When La2VNiO6 (space group R-3) is calculated with MACE-MPA-0 (machine-learned potential) (remark: not the ground state), the volume per atom is 12.3 Å3/atom. When CdHg$_4$SeTe$_4$ (space group Imm2, no. 44) (biaxially strained by -2% in the (001) plane) is calculated with r2SCANh, the volume per atom is 33.4 Å3/atom. When Ga$_2$AlAs$_2$Bi (space group P3m1, no. 156) is calculated with PBEsol, the volume per atom is 25.6 Å3/atom. When NiZrO$_3$ (space group R$\bar{3}$, no. 148) is calculated with MACE-MPA-0 (machine-learned potential), the volume per atom is 11.8 Å3/atom.